DFT results

formula, system, method, remark, isotropic ²⁹Si hyperfine coupling a [MHz], axial ²⁹Si hyperfine coupling b (A∥ = a + 2b) [MHz]
diamond cubic silicon, "Hf in an interstitial position, charge 0, spin 1, about C3v symmetry, nucleus: Si with 4 Si at 2.31 to 2.36 Å, 4.83 Å from the atom with the most spin, mean of 3 alike", r²SCAN on HSE06 geometries, the ground state is unsure; sensitive to the k-mesh; the isotropic part lacks core polarization, -13.7, -0.44